DFT results

formula & space group & case & method & remark & result \\
\hline
monoclinic ordered In0.5Ga0.5Se0.75Te0.25 & Cm & - & DFT-LDA & doubtful: the gap is so narrow that the bands may be inverted & electron effective mass 0.05 electron masses \\
tetragonal Ag2CuSc & P4mm & - & DFT (PBEsol) & - & density of states within about 0.2 eV of the Fermi level 0.447 states/eV per atom; mean Fermi velocity 5.436 10⁵ m/s; shear modulus (Hill average) 35.99 GPa; Young's modulus (Hill average) 97.28 GPa; elastic constant C11 126.4 GPa; elastic constant C12 104.7 GPa \\
rhombohedral ordered Hg0.2Zn0.8Te & R3m & P = 1.5 GPa & DFT (PBEsol) & - & volume 28.3 Å³ per atom \\
monoclinic RbSiH2 & C2 & - & HSE03 & - & calculated smallest direct gap 2.825 eV \\
orthorhombic ordered Ba0.75Sr0.25 & Cmmm & - & r2SCAN+SOC & doubtful & mean Fermi velocity 2.786 10⁵ m/s \\
trigonal InAg2LaO4 & P-3m1 & - & SevenNet-0 (machine-learned potential) & without LO-TO splitting & highest zone-center phonon 590 cm⁻¹ \\
tetragonal ordered AlAs0.6Sb0.4 & I-4m2 & - & PET-OMAD-S+D3(BJ) (machine-learned potential) & without LO-TO splitting & highest zone-center phonon 373 cm⁻¹ \\
CoPtF6 & R-3 & -0.8% biaxial strain in the (10-10) plane & PBEsol+DMFT & - & largest lasting moment of a d shell in the paramagnet 2.916 μB; largest instantaneous moment of a d shell 2.933 μB \\
LaCo2In2B & P4/mmm & - & r2SCAN meta-GGA & - & volume 17.4 Å³ per atom \\
tetragonal ScAgTe2 & P-4m2 & - & B1WC & - & calculated smallest direct gap 2.649 eV \\
cubic PtRuHfMg & F-43m & - & BEEF-vdW & without LO-TO splitting & highest zone-center phonon 292 cm⁻¹ \\
rhombohedral SnCd4Se3Te2 & R3m & - & PET-OMAD-S (machine-learned potential) & - & lowest optical phonon at the zone centre (negative if imaginary) 33.56 cm⁻¹ \\
monoclinic GaAl3As2BiSb & Cm & - & r2SCAN meta-GGA & - & formation energy -0.31 eV per atom \\
rhombohedral ordered Cd0.2Zn0.8S0.8Te0.2 & R3m & - & HSEsol+SOC & - & calculated smallest direct gap 0.668 eV \\
orthorhombic ordered NiMo0.5W0.5Ge2Si2 & C222 & - & LAK & - & density of states within about 0.4 eV of the Fermi level 0.630 states/eV per atom \\
triclinic ordered TeOI3.5Br0.5 & P1 & - & HSE06 hybrid DFT & - & calculated smallest direct gap 2.146 eV \\